Simulation summary

Compound & Symmetry & Theory & Magnetic moment [μB per atom] \\
\hline
tetragonal Zr$_{2}$Au$_{2}$In & P4/mbm, tetragonal & r²SCAN & 0.00 \\